Calculated properties

r²SCAN run on Cs16SF15 (space group Fm-3m), (110) surface finished: ionization potential (IP) = 4.17 eV
r²SCAN+U run on Ba2 Ni1 O6 W1 (space group Fm-3m), (111)-oriented surface finished: ionization potential (IP) = 4.62 eV
r²SCAN run on As1 Pt1 S1 (space group P2_13), (100)-oriented surface finished: ionization potential (IP) = 5.28 eV
r²SCAN run on BiCu4Al3(SO4)8 (space group C2/m), (20-1) surface finished: ionization potential (IP) = 5.37 eV
r²SCAN run on Bi2(SeO3)3 (space group P21/c), (100) surface finished: ionization potential (IP) = 6.86 eV
r²SCAN run on Al2 O7 Sn2 (space group C2/c), (11-2)-oriented surface finished: ionization potential (IP) = 7.35 eV
r²SCAN run on OsSe2 (space group Pnnm), (101) surface finished: ionization potential (IP) = 4.80 eV
r²SCAN+rVV10 run on Ag1 La3 S7 Sn1 (space group P6_3), (10-10)-oriented surface finished: ionization potential (IP) = 5.83 eV
r²SCAN run on Cl2 Ge1 S1 (space group Pnna), (001)-oriented surface finished: ionization potential (IP) = 7.50 eV
r²SCAN+rVV10 run on monoclinic Ga2O3, (100)-oriented surface finished: ionization potential (IP) = 7.34 eV
r²SCAN+rVV10 run on AgBiO2 (space group P21/m), (001) surface finished: ionization potential (IP) = 5.06 eV
r²SCAN run on BaMg6O(PO4)4 (space group R-3m), (11-20) surface finished: ionization potential (IP) = 6.43 eV
r²SCAN run on Ni2 O4 Zn1 (space group I4_1/a), (110)-oriented surface finished: ionization potential (IP) = 5.35 eV
LDA run on Ba5 O15 Ta4 (space group P-3m1), (0001)-oriented surface finished: ionization potential (IP) = 5.21 eV
r²SCAN run on double perovskite La2MgSnO6, (111)-oriented surface finished: ionization potential (IP) = 6.19 eV
r²SCAN run on CuSbS3 (space group P21/c), (100) surface finished: ionization potential (IP) = 4.80 eV
r²SCAN run on Ba5 Bi2 O2 (space group Pnma), (010)-oriented surface finished: ionization potential (IP) = 1.99 eV
r²SCAN+rVV10 run on Au1 Sb1 Sr2 (space group Fm-3m), (111)-oriented surface finished: ionization potential (IP) = 3.01 eV
r²SCAN run on Ni4 O9 Ta2 (space group P-3c1), (0001)-oriented surface finished: ionization potential (IP) = 5.13 eV
r²SCAN+rVV10 run on CdC4HO4N3·2H2O (space group P2_1/c), (100)-oriented surface finished: ionization potential (IP) = 7.74 eV
r²SCAN+rVV10 run on BaCeO3 (space group Pm-3m), (110) surface finished: ionization potential (IP) = 5.15 eV
r²SCAN+rVV10 run on C2 I1 La1 O6 (space group C2/c), (110)-oriented surface finished: ionization potential (IP) = 6.65 eV
r²SCAN+rVV10 run on Ag1 Cs3 Se2 (space group R-3c), (11-20)-oriented surface finished: ionization potential (IP) = 2.85 eV
r²SCAN run on C2 N2 (space group Pbca), (001)-oriented surface finished: ionization potential (IP) = 9.10 eV